Computed values

1. interlayer of chlorine (8.2 atoms/nm²) sandwiched between Si-terminated (111) surfaces of fluorite-structure CoSi2, from bottom to top, no twist between close-packed directions, aligned leads: PBEsol (remark: the same calculation in r2SCAN missed its lab check; an idealized interface; a lead's crystal is distorted beside the interface; a small or negative work is unsure; a lower structure may exist) separation energy per unit area at the weakest plane 0.09 J m⁻²
2. the bcc Mo(001) / 6.7 C atoms per nm² / bcc Mo(001) junction, listed from the bottom up, close-packed rows parallel: r²SCAN (remark: this method missed its lab check; an idealized interface; a lower electronic state may exist; it has moments that may be an artifact) separation energy per unit area at the weakest plane 4.49 J m⁻²
3. [1-210] symmetric tilt grain boundary with (30-32) boundary plane in hcp Hf: RPBE (remark: not checked against measurements; may depend on the cell's size) work of separation, W_sep 2.88 J m⁻²
4. Σ67 (337)[1-10] symmetric tilt grain boundary in rock-salt MgO: PBEsol (remark: not checked against measurements) work of separation, W_sep 2.11 J m⁻²
5. (21-31) twin boundary in hcp Zr: RPBE (remark: not checked against measurements; may depend on the cell's size; the boundary is a wide layer) work of separation, W_sep 2.56 J m⁻²